Calculated properties

the VTe2–monolayer WSSe (Se side down) interface was studied in r2SCAN+rVV10, where its unrelaxed work of separation equals 0.287 J/m², its spacing equals 3.652 Å, its work function of the contact equals 4.829 eV and its change of vacuum level on adding the sheet equals 0.667 eV.